| compound | case | method | remark | result |
|---|---|---|---|---|
| Si(100)-(2×1), with one H on each dimer atom | etch step (*Si)2(*SiH)SnF + HF(g) → (*Si)(*SiH)SnF2 + *SiH (HF breaking the Sn-Si back bond; Sn in place of the reacting Si atom), 1.18 nm² cell | r2SCAN+rVV10 | its k-points omit Γ, so the gap may be too wide | highest occupied level of the slab relative to the vacuum level before reaction -5.59 eV; E_LUMO (slab, before reaction, vs. vacuum) -3.97 eV |
| Si0.5Ge0.5(100)-(2×1), with one H on each dimer atom | etch step (*Si)2(*SiH)Ge(OH) + H2O(g) → (*Si)2Ge(OH)2 + *SiH2 (H2O breaking the Ge-Si dimer bond), at the Ge that starts bonded to O at 1.81, Si at 2.40, Si at 2.42 and Si at 2.46 Å, whose 2.46 Å bond breaks, 1.22 nm² cell | r2SCAN+rVV10 | its k-points omit Γ, so the gap may be too wide; one random arrangement of the alloy | highest occupied level of the slab relative to the vacuum level before reaction -5.10 eV; E_LUMO (slab, before reaction, vs. vacuum) -3.44 eV |
| a-MoO₃ surface (4.1 OH nm⁻²) representing the native oxide of molybdenum | inhibitor layer of 3-hexyne (bound by hexyne + H* → C6H11*), in-plane cell area 1.46 nm², areal density of 0.7 molecules/nm² | r2SCAN+rVV10 | one patch of a glass that a learned potential made | HOMO level of the slab relative to vacuum -6.38 eV; E_CBM − E_vac of the slab -5.51 eV |
| α-cristobalite SiO2(101) with 4.9 Si-CH3 per nm² | etch step (*O)3Si(CH3) + HCl(g) → (*O)3SiCl + CH4(g) (HCl replacing CH3), periodic slab with a lateral area of 1.63 nm² | r2SCAN+rVV10 | - | vacuum-aligned highest occupied level of the product slab, free of gaseous products -7.53 eV; slab LUMO energy vs. vacuum after reaction, with any gas-phase product removed -0.76 eV; Δμ_⊥ per cell (outward positive, post-step minus pre-step surface, any gas product gone) -0.21 e Å |
| hydroxylated m-ZrO₂(1̄11) with 4.5 × 10¹⁴ bridging OH/cm² | full inhibitor layer of pyridine (bound by pyridine → pyridine*), in-plane cell area 1.33 nm², areal density of 3.8 molecules/nm² | r2SCAN+rVV10 | this layer may not form | HOMO level of the slab relative to vacuum -4.29 eV; E_CBM − E_vac of the slab -1.30 eV |
| (111) surface of cubic bixbyite In₂O₃, initially clean, after substitution of 2 F for each of 0.6 O atoms per nm² | lateral cell area of 1.78 nm² | HSE06//r2SCAN+rVV10 | - | slab VBM vs. vacuum -7.33 eV; E_LUMO − E_vac of the slab -4.94 eV |
| (0001) face of beta-Si₃N₄ carrying 6.0 NH₂ and 6.0 NH groups per square nanometer | etch step (*N)2(*NH)GeF + HCl(g) → (*N)2GeClF···*NH2 (HCl adding across the Ge-N back bond (to *NH); Ge in place of the reacting Si atom), periodic slab with a lateral area of 1.50 nm² | r2SCAN+rVV10 | - | highest occupied level of the slab relative to the vacuum level before reaction -4.49 eV; E_LUMO (slab, before reaction, vs. vacuum) -0.59 eV; change in outward dipole moment per cell from the initial surface to the adsorbed products -0.36 e Å |
| bare GaN(10-10) | etch step *NH2 + *NH → *N + NH3(g) (NH3 forming from NH2 and a neighbouring NH; once the site has reacted with 3 HCl), 0.99 nm² cell | r2SCAN+rVV10 | the initial surface may have a lower form | highest occupied level of the slab relative to the vacuum level before reaction -6.98 eV; E_LUMO (slab, before reaction, vs. vacuum) -4.90 eV |
| AlN(101̄0) surface with one NH₂ bonded to each topmost Al atom and one H to each topmost N atom | reaction N-AlMe(OiPr)* + NH2 → N-Al(OiPr)(CH2)* + NH3 (hydrogen abstraction by a radical; following N-H* + AlMe2(OiPr) → N-AlMe(OiPr)* + CH4; the grafted Al is bonded to one N and one NH2 of the surface), periodic cell with a 0.93 nm² cross section | r2SCAN+rVV10 | - | vacuum-aligned highest occupied eigenvalue of the slab in the final state without any gas-phase product -5.20 eV; E_LUMO of the reacted slab vs. vacuum (any gas-phase product removed) -2.50 eV; outward dipole of the supercell after the reaction and removal of any gaseous by-product, minus that of the pre-reaction surface 0.02 e Å |
| non-crystalline HfO₂ with 6.7 surface OH groups per square nanometer | full inhibitor layer of 1-hexyne (bound by BuCCH + OH* → C6H9* + H2O), in-plane cell area 1.19 nm², areal density of 5.0 molecules/nm² | r2SCAN+rVV10 | one patch of a glass that a learned potential made; the full layer is unfavourable at 200 °C and 100 Pa | HOMO level of the slab relative to vacuum -4.94 eV; E_CBM − E_vac of the slab -1.52 eV |
| F-substituted, initially bare wurtzite ZnO(101̄0) (0.7 O nm⁻² removed, 2 F added per O removed) | lateral cell area of 1.34 nm² | r2SCAN+rVV10 | - | slab VBM vs. vacuum -6.16 eV; E_LUMO − E_vac of the slab -4.88 eV |
| bare amorphous InGaZnO4 | 1.16 nm² cell | HSE06//r2SCAN+rVV10 | one patch of a glass that a learned potential made | slab VBM vs. vacuum -8.01 eV; E_LUMO − E_vac of the slab -4.99 eV |
| pristine AlN(112̄0) | neutral In atom on Al's site, periodic cell with a 1.07 nm² cross section | r2SCAN+rVV10 | its k-points omit Γ, so the gap may be too wide | highest occupied level of the slab (with In in the top atomic layer, relative to vacuum) -5.93 eV; lowest unoccupied level of the slab (with In in the top atomic layer, relative to vacuum) -3.05 eV; highest occupied level of the slab (with In in the second atomic layer, relative to vacuum) -6.11 eV; lowest unoccupied level of the slab (with In in the second atomic layer, relative to vacuum) -2.25 eV |
| HF/fluorinated α-Al₂O₃(0001), θ(HF) = 0.7 nm⁻², bridging F before adsorption 15.3 nm⁻² | lateral cell area of 1.37 nm² | r2SCAN+rVV10 | - | slab VBM vs. vacuum -9.76 eV; E_LUMO − E_vac of the slab -2.05 eV |
| fluorinated bixbyite Y₂O₃(111) at a bridging F coverage of 3.1 nm⁻² | etch step HCl(g) → Cl (on 3 Y) + H (on 1 O) (HCl splitting its H-Cl bond, starting over Y and O), periodic slab with a lateral area of 1.94 nm² | r2SCAN+rVV10 | - | highest occupied level of the slab relative to the vacuum level before reaction -6.08 eV; E_LUMO (slab, before reaction, vs. vacuum) -1.84 eV; change in outward dipole moment per cell from the initial surface to the adsorbed products -0.21 e Å |
| H-Ge(100) surface (2×1, 1 H on each dimer atom) | etch step (*Ge)2(*GeH)GeH + H2O(g) → (*Ge)2(*GeH)Ge(OH) + H2(g) (H2O replacing H), periodic slab with a lateral area of 1.28 nm² | r2SCAN+rVV10 | its k-points omit Γ, so the gap may be too wide | highest occupied level of the slab relative to the vacuum level before reaction -4.92 eV; E_LUMO (slab, before reaction, vs. vacuum) -3.54 eV; vacuum-aligned highest occupied level of the product slab, free of gaseous products -4.95 eV |